Calculations on the (11-1) surface of NiGa3(NO2)4(NO3)16 (P1) with r2SCAN+rVV10 yield a γ_surf of 0.22 J/m².
With r2SCAN+rVV10, we obtain for GeSiTe3 (C2/c) a calculated band-gap energy of 1.08 eV.